Formula, Case, Method, Remark, ΔS_rxn at 298 K and 1 bar [J/(mol K)], Zero-point energy correction to the reaction enthalpy [kJ mol⁻¹]
gas-phase conversion of HfF4 to Hf(CH3O)F3 via protonolysis by CH3OH with release of HF, -, ωB97X-D3(BJ), -, -4.0, -6.3
gas-phase formation of Al(SiH3)(CH3)Cl and CH4 from Al(CH3)2Cl and SiH4 by silylation, -, ωB97X-D3(BJ), -, 6.0, 6.6
gas-phase formation of SiH2(CH3)2 and AlH2(CH3) from SiH(CH3)3 and AlH3 via ligand exchange, -, ωB97X-D3(BJ), -, 29.3, 1.8
oxidative addition reaction IrH(CO)3 + SiH4 → IrH2(SiH3)(CO)3 in the gas phase, -, ωB97X-D3(BJ), -, -147.4, 11.0
gas-phase reaction HCl + Si(NH2)(OSiH3)3 → NH3 + SiCl(OSiH3)3, second reactant: a molecular model of an amino group on oxide; surface modeled: silicon oxynitride, ωB97X-D3(BJ), -, 9.9, 7.6
the gas-phase oxidative addition RhCl(PF3) + NH3 → RhH(NH2)Cl(PF3), -, ωB97X-D3(BJ), "a species has a lower, rearranged form", -152.8, 2.4
gas-phase conversion of MoCl5 to MoCl4I via protonolysis by HI with release of HCl, -, ωB97X-D3(BJ), -, -1.6, 1.6
"BCl3 + SiF2 → BCl2SiClF2 (insertion, gas phase)", -, ωB97X-D3(BJ), -, -144.3, 7.5
the gas-phase reaction Ti(N(CH3)2)4 + Si(NH2)4 → Ti(NHSi(NH2)3)(N(CH3)2)3 + HN(CH3)2, second reactant: a molecular model of an amino group; surface modeled: silicon nitride, ωB97X-D3(BJ), "the new group bends back onto the metal, which a surface may not allow", -3.5, 3.8
gas-phase oxidative addition Ru(chd)(CO)2 + H2 → RuH2(chd)(CO)2, "chd: 1,3-cyclohexadiene", ωB97X-D3(BJ), "a species has a lower, rearranged form; the path may end in a higher isomer of the product", -118.0, 14.8
the gas-phase silylation WF6 + SiH4 → W(SiH3)F5 + HF, -, ωB97X-D3(BJ), -, 35.5, 1.4
gas-phase protolysis Ir(MeCp)(chd) + HCOOH → Ir(HCOO)(chd) + MeCpH, "MeCpH: 1-methylcyclopentadiene, chd: 1,3-cyclohexadiene", ωB97X-D3(BJ), -, 19.5, -3.2
gas-phase conversion of Pt(CH2CHCH2)2 to Pt(CH2CHCH2)Cl via protonolysis by HCl with release of CH3CHCH2, -, ωB97X-D3(BJ), -, 55.1, 8.9
gas-phase reaction Al(CH3CH(CH3)O)(CH3)2 + SiH3OSiOSiH3 → Al(Si(CH3)(OSiH3)2)(CH3CH(CH3)O)(CH3), "second reactant: a molecular model of a twofold Si, which is a silylene; surface modeled: silica", ωB97X-D3(BJ), "the new group bends back onto the metal, which a surface may not allow", -207.3, 9.9
the gas-phase reaction Si(CH3)2(N(CH3)2)2 + Si(OH)2(OSiH3)2 → Si(CH3)2(N(CH3)2)(OSi(OH)(OSiH3)2) + HN(CH3)2, second reactant: a molecular model of a geminal silanol; surface modeled: silica, ωB97X-D3(BJ), -, -38.4, 6.4
the gas-phase reaction MoO2Br2 + Si(NH2)3 → MoO2Br + SiBr(NH2)3, "second reactant: a molecular model of a K centre, which is a threefold Si with an unpaired electron; surface modeled: silicon nitride", ωB97X-D3(BJ), "the pair has a much lower bound form, so the molecule may stay on the site instead", 7.7, 2.9